1. Ca3YTi4O12 in Pm, No. 6: r2SCAN+U Y 4d electron count per atom (filled states) 1.1, yttrium 4d band centre (filled states only, Fermi level at zero) -6.01 eV, Ti 3d electron count per atom (filled states) 2.0, titanium 3d band centre (filled states only, Fermi level at zero) -5.99 eV, O 2p electron count per atom (filled states) 5.1, oxygen 2p band centre (filled states only, Fermi level at zero) -5.41 eV
2. La4IrS3 in Cmmm, No. 65: r2SCAN+rVV10 La 5d electron count per atom (filled states) 2.0, lanthanum 5d band centre (filled states only, Fermi level at zero) -3.04 eV, La 4f electron count per atom (filled states) 0.2, lanthanum 4f band centre (filled states only, Fermi level at zero) -2.59 eV, Ir 5d electron count per atom (filled states) 8.0, iridium 5d band centre (filled states only, Fermi level at zero) -2.57 eV
3. ordered Mg0.125Zn0.875O in Cm, No. 8: DFT (r2SCAN) Zn 3d electron count per atom (filled states) 9.9, Zn 3d-band center vs. VBM (occupied states) -4.51 eV, O 2p electron count per atom (filled states) 5.4, O 2p-band center vs. VBM (occupied states) -2.93 eV
4. La3Ni6Sb5 in Pmmn, No. 59: DFT (r2SCAN) La 5d electron count per atom (filled states) 2.3, lanthanum 5d band centre (filled states only, Fermi level at zero) -2.62 eV, La 4f electron count per atom (filled states) 0.2, lanthanum 4f band centre (filled states only, Fermi level at zero) -1.75 eV, Ni 3d electron count per atom (filled states) 9.0, nickel 3d band centre (filled states only, Fermi level at zero) -1.64 eV
5. NbVCrFe in F-43m, No. 216: DFT (r2SCAN) Nb 4d electron count per atom (filled states) 4.4, niobium 4d band centre (filled states only, Fermi level at zero) -2.49 eV, V 3d electron count per atom (filled states) 3.8, vanadium 3d band centre (filled states only, Fermi level at zero) -1.90 eV, Cr 3d electron count per atom (filled states) 5.2, chromium 3d band centre (filled states only, Fermi level at zero) -1.81 eV
6. Y2Pt4CuAs3 in P-4m2, No. 115: DFT (r2SCAN) Y 4d electron count per atom (filled states) 2.1, yttrium 4d band centre (filled states only, Fermi level at zero) -2.94 eV, Pt 5d electron count per atom (filled states) 8.9, platinum 5d band centre (filled states only, Fermi level at zero) -3.95 eV, Cu 3d electron count per atom (filled states) 9.7, copper 3d band centre (filled states only, Fermi level at zero) -2.82 eV
7. C4H16B5NO11 in P1: r2SCAN+rVV10 O 2p electron count per atom (filled states) 4.9, O 2p-band center vs. VBM (occupied states) -3.31 eV, N 2p electron count per atom (filled states) 4.0, N 2p-band center vs. VBM (occupied states) -6.46 eV
8. RbCuFe(PO4)2 in P2_1/c, No. 14: r2SCAN+U P 3p electron count per atom (filled states) 1.0, P 3p-band center vs. VBM (occupied states) -5.09 eV, O 2p electron count per atom (filled states) 5.1, O 2p-band center vs. VBM (occupied states) -2.94 eV
9. MgMnNi2C in P4/mmm, No. 123: DFT (r2SCAN) Mn 3d electron count per atom (filled states) 5.7, manganese 3d band centre (filled states only, Fermi level at zero) -2.91 eV, Ni 3d electron count per atom (filled states) 8.8, nickel 3d band centre (filled states only, Fermi level at zero) -2.09 eV, C 2p electron count per atom (filled states) 3.6, carbon 2p band centre (filled states only, Fermi level at zero) -5.30 eV
10. La6Au5In in Immm: DFT (r2SCAN) In 5s electron count per atom (filled states) 1.2, indium 5s band centre (filled states only, Fermi level at zero) -5.43 eV, In 5p electron count per atom (filled states) 2.2, indium 5p band centre (filled states only, Fermi level at zero) -1.57 eV
11. BaVSi2O7 in Cmcm, No. 63: r2SCAN+U O 2p electron count per atom (filled states) 5.1, O 2p-band center vs. VBM (occupied states) -4.17 eV
12. Mg2Ag5Al in Pbam, No. 55: DFT (r2SCAN) Ag 4d electron count per atom (filled states) 9.8, silver 4d band centre (filled states only, Fermi level at zero) -5.41 eV, Al 3p electron count per atom (filled states) 3.0, aluminum 3p band centre (filled states only, Fermi level at zero) -3.34 eV
13. SrVO2(SeO3)F in Pbca, No. 61: DFT (r2SCAN) V 3d electron count per atom (filled states) 2.9, V 3d-band center vs. VBM (occupied states) -2.98 eV, Se 4p electron count per atom (filled states) 2.1, Se 4p-band center vs. VBM (occupied states) -4.39 eV, O 2p electron count per atom (filled states) 4.8, O 2p-band center vs. VBM (occupied states) -2.18 eV
14. C2H4F7OSb in P2_1/c, No. 14: r2SCAN+rVV10 Sb 5s electron count per atom (filled states) 0.6, Sb 5s-band center vs. VBM (occupied states) -6.47 eV, Sb 5p electron count per atom (filled states) 0.8, Sb 5p-band center vs. VBM (occupied states) -3.34 eV, H 1s electron count per atom (filled states) 0.7, H 1s-band center vs. VBM (occupied states) -3.97 eV
15. Na2H2Se in C2/c, No. 15: DFT (r2SCAN) H 1s electron count per atom (filled states) 1.0, H 1s-band center vs. VBM (occupied states) -6.53 eV, Se 4p electron count per atom (filled states) 5.4, Se 4p-band center vs. VBM (occupied states) -0.53 eV
16. CsFe(SO4)2 in P-3, No. 147: r2SCAN+U Cs 5p electron count per atom (filled states) 6.0, Cs 5p-band center vs. VBM (occupied states) -5.33 eV, Fe 3d electron count per atom (filled states) 5.6, Fe 3d-band center vs. VBM (occupied states) -5.83 eV, S 3p electron count per atom (filled states) 1.2, S 3p-band center vs. VBM (occupied states) -6.02 eV
17. BaLaAg3 in Cmcm, No. 63: DFT (r2SCAN) Ag 4d electron count per atom (filled states) 9.8, silver 4d band centre (filled states only, Fermi level at zero) -5.01 eV
18. ordered Ag7In0.5Ga0.5 in Amm2, No. 38: DFT (r2SCAN) Ga 4s electron count per atom (filled states) 1.4, gallium 4s band centre (filled states only, Fermi level at zero) -6.23 eV, Ga 4p electron count per atom (filled states) 2.6, gallium 4p band centre (filled states only, Fermi level at zero) -3.40 eV
19. Rb2Nb6VCl18 in R-3, No. 148: r2SCAN+U Cl 3p electron count per atom (filled states) 5.4, Cl 3p-band center vs. VBM (occupied states) -4.32 eV
20. C6H18N2O6S2Zn in C2/c: r2SCAN+rVV10 N 2p electron count per atom (filled states) 3.9, N 2p-band center vs. VBM (occupied states) -7.37 eV, H 1s electron count per atom (filled states) 0.6, H 1s-band center vs. VBM (occupied states) -5.68 eV, Zn 3d electron count per atom (filled states) 9.9, Zn 3d-band center vs. VBM (occupied states) -4.70 eV
21. Fe5Ni7 in C2/m: DFT (r2SCAN) Fe 3d electron count per atom (filled states) 6.7, iron 3d band centre (filled states only, Fermi level at zero) -3.14 eV, Ni 3d electron count per atom (filled states) 8.8, nickel 3d band centre (filled states only, Fermi level at zero) -2.29 eV
22. WFeAl in I4mm: DFT (r2SCAN) W 5d electron count per atom (filled states) 5.1, tungsten 5d band centre (filled states only, Fermi level at zero) -2.61 eV, Fe 3d electron count per atom (filled states) 6.9, iron 3d band centre (filled states only, Fermi level at zero) -2.11 eV, Al 3p electron count per atom (filled states) 2.4, aluminum 3p band centre (filled states only, Fermi level at zero) -3.93 eV
23. Y2WO6 in P2_12_12_1, No. 19: DFT (r2SCAN) Y 4d electron count per atom (filled states) 1.1, Y 4d-band center vs. VBM (occupied states) -2.61 eV, W 5d electron count per atom (filled states) 3.0, W 5d-band center vs. VBM (occupied states) -4.14 eV, O 2p electron count per atom (filled states) 4.9, O 2p-band center vs. VBM (occupied states) -2.01 eV
24. Ba2Ca2OSe2F2 in I4/mmm, No. 139: DFT (r2SCAN) F 2p electron count per atom (filled states) 5.8, F 2p-band center vs. VBM (occupied states) -4.02 eV